Calculated properties

[HSE06] CoPt2Ni (I4/mmm), (100) surface, 9.4 Å film (remark: doubtful: the cells may be in different spin or electronic states, so their differences needn't come from the stated change): magnetization M = 1.08 μ_B/atom
[MS1] NaFeGe2O6 (C2/c), (001) surface, 7.9 Å film (remark: not the ground state): magnetization M = 0.50 μ_B/atom
[HSE06] (0001)-oriented D019 Ni3Al surface, 8.1 Å slab (remark: doubtful: the cells may be in different spin or electronic states, so their differences needn't come from the stated change): magnetization M = 0.40 μ_B/atom
[TM] TiWMoCo5 (Amm2): magnetization M = 0.15 μ_B/atom
[PBEsol] BaCoO2 (P3_121, no. 152): magnetization M = 0.75 μ_B/atom
[HSE06] (001)-oriented FeCo3Ge surface (Cmcm, no. 63), 4.0 Å slab: magnetization M = 1.81 μ_B/atom
[LDA] SrCaIrGaO6 (Cm, no. 8): magnetization M = 0.12 μ_B/atom
[PBEsol] MgFe4Rh5 (P4/mmm), (110) surface, 4.2 Å film: magnetization M = 1.70 μ_B/atom
[r2SCAN+rVV10] BaMnFeAs2 (I-4m2, no. 119): magnetization M = 1.45 μ_B/atom
[r2SCAN] CrCo4 (I4/m) (remark: doubtful): magnetization M = 0.87 μ_B/atom
[r2SCAN+SOC] (001)-oriented MnIr4 surface (I4/m, no. 87), 3.8 Å slab (remark: not the ground state; doubtful): magnetization M = 0.65 μ_B/atom
[r2SCAN] (110)-oriented HfIrCoAl surface (F-43m, no. 216), 4.3 Å slab: magnetization M = 0.14 μ_B/atom
[r2SCAN] ErTiGe, film with its surfaces parallel to the (001) planes, around 8 angstroms thick, outermost erbium swapped out for lanthanum: magnetization M = 0.24 μ_B/atom
[LDA] MgNiN (P4/mmm, no. 123) (remark: doubtful): magnetization M = 0.00 μ_B/atom
[PBEsol] MnTe4 (P4/mcc, no. 124) (remark: not the ground state): magnetization M = 0.55 μ_B/atom
[v2-sregTM] VSb3Se8 (R-3m, no. 166): magnetization M = 0.14 μ_B/atom
[PBEsol] (001)-oriented Fe8Sn surface (I4/mmm, no. 139), 7.1 Å slab: magnetization M = 2.20 μ_B/atom
[HSE06] AgCo2NiF8 (Cmmm) (remark: not the ground state): magnetization M = 0.75 μ_B/atom
[LDA (VWN)] Fe2CoNi2 (R-3m), (0001) surface, 10.1 Å film: magnetization M = 1.58 μ_B/atom
[PBEsol+SOC] BaCrS3 (P6_3/mmc, no. 194): magnetization M = 0.36 μ_B/atom
[HSE06] (311)-oriented L12 VPt3 surface, 4.7 Å slab: magnetization M = 0.46 μ_B/atom
[HISS] FePt2Ni8 (C2/m), (100) surface, 18.5 Å film (remark: doubtful: the cells may be in different spin or electronic states, so their differences needn't come from the stated change): magnetization M = 0.98 μ_B/atom
[r2SCAN] (110)-oriented elpasolite Rb2NaCrF6 surface, 8.9 Å slab: magnetization M = 0.30 μ_B/atom
[HSE12s] Co2PdAl3 (P4/mmm), (110) surface, 4.0 Å film: magnetization M = 0.60 μ_B/atom